Computed values

compound, case, method, remark, energy of the singlet relative to the triplet [kJ/mol]
gaseous Ni(CH3CH(CH3)O)(tmeda)Cl, tmeda: tetramethylethylenediamine, PBE0-D3(BJ)//ωB97X-D3(BJ), -, 38.8
gaseous Ni(PH2)Cl, -, PW6B95-D3(BJ)//ωB97X-D3(BJ), "the singlet is spin-contaminated, so the true gap may be twice this", 25.4
gaseous Mo(SiH3O)2(acac)2, acac: acetylacetonate, PBE0-D3(BJ)//ωB97X-D3(BJ), "the singlet is spin-contaminated, so the true gap may be twice this", 34.6
gaseous RuHCl5, -, PBE0-D3(BJ)//ωB97X-D3(BJ), "the singlet is spin-contaminated, so the true gap may be twice this; spin-contaminated; a species has a lower, rearranged form", 54.2
gaseous Ni((CH3)3CNH)Cp, -, ωB97M-V//ωB97X-D3(BJ), "the singlet is spin-contaminated, so the true gap may be twice this", 39.6
gaseous PtBrF5, -, r²SCAN-D4//ωB97X-D3(BJ), "the singlet is spin-contaminated, so the true gap may be twice this; strong spin-orbit coupling is left out", 11.6
gaseous Re(NH2NH)Cl4, -, PW6B95-D3(BJ)//ωB97X-D3(BJ), "the singlet is spin-contaminated, so the true gap may be twice this; strong spin-orbit coupling is left out", 24.1